Simulation summary

At the DFT-r2SCAN level, D019 Al3Y(0001) under a thin melt-quenched Al2O3 layer (layer of 51 atoms per nm², mean of 2 samples, 137 Å² surface cell) (remark: a learned potential made the layer) shows an avg. Al-Al bond length (added atom to substrate) of 2.65 Å, a mean interatomic distance of bonded Al–O pairs linking added atoms and substrate of 1.87 Å and a mean interatomic distance of bonded Y–O pairs linking added atoms and substrate of 2.35 Å.